DFT results

## In4GaAs5 [I-4], (100) surface, 9.5 Å film
DFT (PBEsol) results
electron affinity: 3.98 eV

## Pd2AsTe (010) [P21/c, monoclinic], 9.7 Å thick
HSE06 hybrid DFT results
calculated band gap: 0.00 eV

## kesterite Cu2ZnGeS4, Re-for-Cu substitution (site 1 of 2), 1 out of 10
HSE06 hybrid DFT results
substitution energy: 4.70 eV

## Sr2Pd4Ga3Al [P-4m2, tetragonal], neutral missing Sr atom, 40-atom cell, μi = μi(pure element)
r2SCAN+SOC results
remark: doubtful
defect formation energy: 3.21 eV

## TiMoS2Te2 [P-6m2], Sb substituting for Mo, 1 in 4
MS-PBEl results
density of states within about 0.4 eV of the Fermi level: 0.485 states/eV per atom

## Hf4MoPd3 (110) [P4/mmm, tetragonal], 9.2 Å thick
HSE06 hybrid DFT results
calculated band gap: 0.00 eV

## SrMg2Rh [Cmcm, orthorhombic]
r2SCAN meta-GGA results
volume: 24.5 Å³ per atom

## KGeNO (100) [Pca21, orthorhombic], 8.6 Å thick
r2SCAN meta-GGA results
electron affinity: 2.18 eV

## B2 Mo0.5W0.5
DFT-LDA results
density of states within about 0.4 eV of the Fermi level: 0.545 states/eV per atom

## RhCo2Ni (110) [P4mm, tetragonal], 7.2 Å thick
HSE06 hybrid DFT results
remark: doubtful: the cells may be in different spin or electronic states, so their differences needn't come from the stated change
density of states within about 0.2 eV of the Fermi level: 0.210 states/eV per atom
spin polarisation near the Fermi level: -2.77 %
largest spin moment on one atom: 2.373 μB

## L12 NbIr3
DFT (PBEsol) results
density of states within about 0.4 eV of the Fermi level: 0.430 states/eV per atom

## ordered Cd0.4Zn0.6Se (11-20) [R3m, rhombohedral], 6.1 Å thick
r2SCAN meta-GGA results
calculated smallest direct gap: 2.146 eV

## MoIr5 [C2/m, monoclinic]
MS-PBEl results
remark: doubtful: it includes the strain energy of another functional's geometry
energy of formation: -0.19 eV per atom

## TiMoSi4 (110) [C2/m, monoclinic], 10.1 Å thick
DFT (PBEsol) results
work function: 4.03 eV

## Ag4CuIn3 [P3m1, trigonal]
DFT-LDA results
density of states within about 0.2 eV of the Fermi level: 0.318 states/eV per atom

## LaPd5Ag2 (100) [I4/mmm, tetragonal], 6.2 Å thick
DFT (PBEsol) results
surface energy: 1.44 J/m²

## Sc2AgGa2 (100) [P4/mbm, tetragonal], 6.7 Å thick
DFT-LDA results
density of states within about 0.2 eV of the Fermi level: 1.159 states/eV per atom

## RuAgCu2 [P3m1, trigonal]
DFT (PBEsol) results
lattice constant a: 2.652 Å
lattice constant c: 8.768 Å
density: 10.45 g/cm³
mean distance to the nearest neighbour: 2.569 Å
shortest distance between two atoms: 2.512 Å

## SrCu2Sn (11-20) [R-3m, rhombohedral], 6.7 Å thick
DFT (PBEsol) results
density of states within about 0.2 eV of the Fermi level: 0.542 states/eV per atom

## In3GaSb4 [Cm], Sn substituting for Sb (site 6 of 8), 1 in 24
r2SCAN meta-GGA results
calculated gap between filled and empty levels: 0.000 eV

## RuO2 [Pa-3, cubic], Y-for-Ru substitution, 1 out of 8
r2SCAN+D3(BJ)-ATM results
substitution energy: -5.31 eV

## Zr4Rh4SbAs3 [P-43m, cubic]
GAM results
energy of formation: -0.55 eV per atom

## Ti3AgS6 [R-3, rhombohedral]
r2SCAN+D3(BJ)-ATM results
density of states within about 0.2 eV of the Fermi level: 0.422 states/eV per atom

## MoCo3SiGe3 [P1, triclinic]
PET-OMat-S (machine-learned potential) results
volume: 13.2 Å³ per atom

## CaMgPd2Si2 [P-3m1, trigonal]
r2SCAN meta-GGA results
density of states within about 0.4 eV of the Fermi level: 0.385 states/eV per atom

## rhombohedral perovskite KNbO3, S-for-O substitution, 1 out of 21
HSE06 hybrid DFT results
calculated widest gap near the Fermi level: 2.885 eV
calculated gap between filled and empty levels: 2.885 eV

## Mn4AlZn3 [I4/mmm]
r2SCAN meta-GGA results
density: 6.660 g/cm³
mean distance to the nearest neighbour: 2.668 Å
lattice constant a: 5.493 Å
lattice constant c: 7.318 Å
mean distance from Al to its 12 nearest neighbours: 2.694 Å
mean distance from Zn to its 12 nearest neighbours: 2.694 Å

## Hf2Ta4Si3Ge [Amm2, orthorhombic]
r2SCAN meta-GGA results
density: 12.51 g/cm³
mean distance to the nearest neighbour: 2.573 Å
lattice constant a: 3.494 Å
lattice constant b: 9.683 Å
lattice constant c: 9.711 Å
mean distance from Si to its 9 nearest neighbours: 2.648 Å

## CeOs2Si2 (100) [I4/mmm, tetragonal], 4.2 Å thick
BEEF-vdW results
work function: 4.53 eV

## In4BiTe3 [I4/mmm, tetragonal]
r2SCAN meta-GGA results
lattice constant a: 6.232 Å
lattice constant c: 12.47 Å

## Co8Cu (001) [I4/mmm, tetragonal], 3.5 Å thick
HSE06 hybrid DFT results
remark: doubtful: it includes the strain energy of another functional's geometry
surface energy: 1.67 J/m²

## Ta2Mo2S7Te [P3m1, trigonal], neutral missing S atom (site 7 of 7), 36-atom cell, μi = μi(pure element)
DFT-LDA results
remark: doubtful: it includes the strain energy of another functional's geometry
defect formation energy: 3.51 eV